gold by PBEsol => Debye temperature ΘD from the average sound velocity 148.7 K [experiment: Debye temperature = 175 K (Bloch-Grüneisen fit to resistivity)]